Calculated properties

compound & symmetry & case & functional & remark & result \\
\hline
FeAuF$_6$ & No. 148 & - & r2SCAN+U & - & vibrational free energy F$_{vib}$ at T = 50 K 49 meV atom⁻¹; vibrational free energy F$_{vib}$ at T = 100 K 46 meV atom⁻¹; vibrational free energy F$_{vib}$ at T = 200 K 33 meV atom⁻¹; vibrational free energy F$_{vib}$ at T = 298 K 11 meV atom⁻¹; vibrational free energy F$_{vib}$ at T = 600 K -96 meV atom⁻¹; vibrational free energy F$_{vib}$ at T = 1000 K -296 meV atom⁻¹ \\
Zn$_5$TeSe$_4$ & No. 119 & - & r2SCAN meta-GGA & - & dω/dP of the highest-frequency phonon 4.2 cm-1/GPa; Gruneisen parameter of the highest phonon mode 1.12; lowest Grüneisen parameter among modes from 50 cm-1 upward -0.9; B$_0$ 62 GPa \\
Ta$_4$N$_5$ & No. 87 & - & r2SCAN meta-GGA & - & per-axis rms displacement of Ta atoms from equilibrium at 298 K 0.054 angstrom; per-axis rms displacement of N atoms from equilibrium at 298 K 0.061 angstrom \\
YMoN$_3$ & No. 15 & - & r2SCAN meta-GGA & - & total (electronic + ionic) dielectric constant 17.5 \\
Pt$_2$SeS$_3$ & No. 12 & 600 K & r2SCAN+rVV10 & - & 50% thermal conductivity accumulation frequency at 100 nm grain size 81 cm^-1; 90% thermal conductivity accumulation frequency at 100 nm grain size 134 cm^-1 \\
Nb$_4$NiSi & No. 124 & - & r2SCAN meta-GGA & - & percentage change in lattice constant a for a volume change of 1% 0.34; percent change in lattice parameter c per 1% change in volume 0.31 \\
Ca3WO6 & P21/c & holes & HSE06 + SOC & The holes are so heavy that they may hop rather than move in bands, which the calculation assumes & thermopower S with 1e+18 carriers/cm³ at 600 K 835 μV K⁻¹; thermopower S with 1e+19 carriers/cm³ at 600 K 636 μV K⁻¹; thermopower S with 1e+20 carriers/cm³ at 600 K 438 μV K⁻¹; thermopower S with 1e+21 carriers/cm³ at 600 K 238 μV K⁻¹ \\
GeSeS & P21/c & at 300 K & r2SCAN+rVV10 & - & 3rd-order/2nd-order force ratio in percent for thermal displacements with classical statistics 17; percentage contribution of four-phonon processes to the scattering of heat-carrying phonons 11; percentage of κ$_{lat}$ carried by phonon coherences 3 \\
RhBr$_3$ & No. 12 & conduction electrons & HSE06 + SOC & - & thermopower S with 1e+18 carriers/cm³ at 300 K -616 μV K⁻¹; thermopower S with 1e+19 carriers/cm³ at 300 K -419 μV K⁻¹; thermopower S with 1e+20 carriers/cm³ at 300 K -234 μV K⁻¹; thermopower S with 1e+21 carriers/cm³ at 300 K -118 μV K⁻¹ \\
delafossite EuCuO$_2$ & - & - & r2SCAN meta-GGA & - & percentage change in lattice constant a for a volume change of 1% 0.42; percent change in lattice parameter c per 1% change in volume 0.16 \\
AgCrP$_2$S$_6$ & No. 13 & - & r2SCAN+rVV10 & - & first-neighbor distance r(P–S) 1.97 angstrom; first-neighbor distance r(Cr–S) 2.42 angstrom; first-neighbor distance r(Ag–S) 2.69 angstrom \\
Ta$_3$B$_4$ & No. 71 & 600 K & r2SCAN meta-GGA & metallic, and in good metals electrons carry most of the heat; by r2SCAN, their part is 76 W/(m K) at 300 K; the lattice part leaves out scattering by electrons, so may be too high & phonon thermal conductivity (κ$_{ph}$) 20 W m⁻¹ K⁻¹; isotopically pure κ$_{ph}$ 20 W m⁻¹ K⁻¹; lattice thermal conductivity of a polycrystal with 100 nm grains 13 W m⁻¹ K⁻¹; lattice thermal diffusivity 5.5 mm²/s; ρc_v 3.63 MJ/(m³ K); anharmonic phonon line width in % of frequency (heat-capacity-weighted average) 1.3 \\
ScRuSi & P-62m & - & r2SCAN meta-GGA & - & ⟨v_F²⟩^(1/2) 0.43 ×10⁶ m/s; ħω_ln 26 meV; ħω̄_2 30 meV; λ⟨ω²⟩ 310 meV²; median phonon energy weighted by α²F(ω)/ω 28 meV; energy of the highest-frequency phonon mode 55 meV \\
Li$_2$PdO$_2$ & No. 71 & free holes & r2SCAN + SOC & - & (PF/τ)_max (300 K) 27 ×10¹⁰ W/(m K² s); (PF/τ)_max (600 K) 52 ×10¹⁰ W/(m K² s); (PF/τ)_max (900 K) 66 ×10¹⁰ W/(m K² s) \\
AlTiN$_2$ & No. 123 & - & r2SCAN meta-GGA & - & zero-point volume expansion 0.91 % of volume; V(300 K) 9.12 Å³ per atom; ρ(300 K) 4.68 g/cm3; bulk modulus without zero-point or thermal effects 277 GPa; bulk modulus of elasticity at 0 K 268 GPa; bulk modulus of elasticity at 300 K 265 GPa \\
La$_3$AsS$_6$ & No. 36 & - & r2SCAN and r2SCAN+rVV10 & signs depend on the cell's orientation & electronic contribution to the electro-optic coefficient r33 6.83 pm/V; electronic contribution to the electro-optic coefficient r23 0.54 pm/V; electronic contribution to the electro-optic coefficient r51 -0.36 pm/V; electronic contribution to the electro-optic coefficient r13 -0.37 pm/V; electronic contribution to the electro-optic coefficient r42 0.52 pm/V \\